Computed values

[RPBE//rev-vdW-DF2] Al–I bond-breaking step Al[MeC(NMe)2]I2* → Al[MeC(NMe)2]I* + I* on Al3Sc(111) (mixed Al/Sc termination), Me-amd: N,N'-dimethylacetamidinate (remark: this method puts whole depositions too far uphill; an adsorbate has partly split): reaction energy with each species adsorbed separately = -0.45 eV